r2SCAN meta-GGA gives the OsFrF6(11-20) surface (space group R-3, rhombohedral) (film thickness 4.0 Å) an ionization potential (IP) of 7.1 eV.